{"formula": "Si(111) with one Si-Cl bond per outermost atom, of which 5.2 per nm² are converted to Si-F", "case": "recoil ejection of F from the surface, PKA: F with 1 F–Si bond to the surface, depth from topmost atom: 0.45 Å, E_PKA = 6.719 eV, direction: outward normal, cell: 1.15 nm², temperature: 0 K, one trajectory", "xc": "r²SCAN molecular dynamics", "spin moment inside the atomic spheres of the fluorine at 6.86 fs [μB]": 0.00, "spin moment inside the atomic spheres of the fluorine at 15.32 fs [μB]": 0.00, "spin moment inside the atomic spheres of the fluorine at 24.36 fs [μB]": 0.00, "spin moment inside the atomic spheres of the fluorine at 38.51 fs [μB]": 0.52, "spin moment inside the atomic spheres of the fluorine at 56.6 fs [μB]": 0.56}